| formula | space group | system | method | density of states within about 0.2 eV of the Fermi level [states/eV per atom] |
|---|---|---|---|---|
| scandium bismuth oxide Sc2BiO2 | I4/mmm | keeping the Y2BiO2 lattice | PBEsol | 0.153 |